When a sheet of SnSSe is calculated with revPBE (remark: doubtful), the E$_{vac}$ − E$_{CBM}$ is 5.38 eV.

We ran AM05 on a sheet of GeSe (+1.5% biaxial strain in its plane) and found that its E$_{vac}$ − E$_{CBM}$ is 3.45 eV.

We ran r²SCAN on a sheet of MoTe$_2$ (+4.8% uniaxial strain along a shortest lattice vector) and found that its E$_{vac}$ − E$_{CBM}$ is 4.17 eV.

We ran GGA-PBEsol on a sheet of VSeTe (-0.5% biaxial strain in its plane) and found that its E$_{vac}$ − E$_{CBM}$ is 5.17 eV.

We ran r²SCAN on a sheet of Zr4S5Se3 (+3.2% biaxial strain in its plane) and found that its E$_{vac}$ − E$_{CBM}$ is 5.12 eV.

When a sheet of InSbSeTe$_2$ is calculated with GGA-PBEsol (remark: doubtful), the E$_{vac}$ − E$_{CBM}$ is 5.12 eV.

When a sheet of HgBr$_2$ is calculated with TPSS, the E$_{vac}$ − E$_{CBM}$ is 4.90 eV.

When a sheet of SnSe$_2$ (+1.2% biaxial strain in its plane) is calculated with LDA, the E$_{vac}$ − E$_{CBM}$ is 5.49 eV.

When a sheet of In$_2$SeS (-1.2% biaxial strain in its plane) is calculated with HSE06@PBE (remark: doubtful), the E$_{vac}$ − E$_{CBM}$ is 4.21 eV.

We ran GGA-PBE on a sheet of MgCl$_2$ and found that its E$_{vac}$ − E$_{CBM}$ is 2.94 eV.

When a sheet of ZrMoS$_4$ (+2.4% biaxial strain in its plane) is calculated with GGA-PBEsol, the E$_{vac}$ − E$_{CBM}$ is 6.22 eV.

When a sheet of Pb2Si2S4TeSe3 is calculated with HSE06 (remark: doubtful), the E$_{vac}$ − E$_{CBM}$ is 4.18 eV.